First-principles data

According to r²SCAN, HgZn3Mg4F8 (space group R-3m) (remark: doubtful: the cell and its end members may not have kept one structure) has a formation energy referenced to the R-3m phases of MgHgF2 and MgZnF2 of -0.528 meV atom⁻¹.